DFT results

Q: What does r²SCAN give for Be1 Cl4 Tl2 (#62)?
A: The hole self-trapping energy is 0.73 eV, the depth of the self-trapped hole's level is 2.02 eV and the hole hopping barrier is 0.31 eV.

Q: What does r2SCAN+rVV10 give for Rb3BrCl2 (P4/mmm)?
A: The hole self-trapping energy is 0.77 eV and the depth of the self-trapped hole's level is 2.43 eV.

Q: What does r²SCAN give for tetragonal LaOCl (P4/nmm)?
A: The hole self-trapping energy is 0.55 eV and the depth of the self-trapped hole's level is 1.47 eV.

Task: estimate the r2SCAN+rVV10 result for alpha-aluminium oxide.
Answer: hole self-trapping energy 0.78 eV and depth of the self-trapped hole's level 2.28 eV

Q: What does r²SCAN give for scheelite-type lead(II) tungstate?
A: The hole self-trapping energy is 0.21 eV and the depth of the self-trapped hole's level is 1.23 eV.

Q: What does r²SCAN give for BeScAlO4 (Pnma)?
A: The hole self-trapping energy is 0.63 eV and the depth of the self-trapped hole's level is 2.29 eV.

Q: What does r²SCAN give for KNaBa2V2O8 (P-3m1)?
A: The hole self-trapping energy is 0.89 eV and the depth of the self-trapped hole's level is 2.44 eV.

Q: What does r²SCAN give for ordered NaBr₀.₂Cl₀.₈ (#139)?
A: The hole self-trapping energy is 0.83 eV and the depth of the self-trapped hole's level is 2.68 eV.

Task: estimate the r2SCAN+rVV10 result for cubic perovskite cesium magnesium trichloride.
Answer: hole self-trapping energy 0.70 eV and depth of the self-trapped hole's level 2.44 eV

Q: What does r²SCAN give for tetragonal YOCl (P4/nmm)?
A: The hole self-trapping energy is 0.58 eV and the depth of the self-trapped hole's level is 1.56 eV.

Q: What does r²SCAN give for Cl4 K2 Mg1 (#139)?
A: The hole self-trapping energy is 1.10 eV and the depth of the self-trapped hole's level is 3.02 eV.

Q: What does r²SCAN give for Cs4Sb2O5 (Cm)?
A: The hole self-trapping energy is 0.46 eV and the depth of the self-trapped hole's level is 1.24 eV.

Q: What does r²SCAN give for Cd1 K2 O4 Si1 (#4)?
A: The hole self-trapping energy is 0.64 eV and the depth of the self-trapped hole's level is 1.67 eV.

Q: What does r²SCAN give for K2MgF4 (I4/mmm)?
A: The hole self-trapping energy is 1.53 eV, the depth of the self-trapped hole's level is 4.22 eV and the hole hopping barrier is 0.23 eV.

Q: What does r2SCAN+rVV10 give for H2 Hf1 O6 P2 (#164)?
A: The hole self-trapping energy is 0.48 eV and the depth of the self-trapped hole's level is 1.71 eV.

Q: What does r²SCAN give for Cs1 In1 O6 Se2 (#166)?
A: The hole self-trapping energy is 1.05 eV and the depth of the self-trapped hole's level is 2.41 eV.